Zn2GeSi2O8 (P-1), neutral Si vacancy, 26-atom cell by r²SCAN → net spin moment of the cell 4 μB
Ca2IrInN (#123), Mn(Ir) center, sublattice concentration 1/6 by r²SCAN (remark: doubtful) → net spin moment of the cell 2.737 μB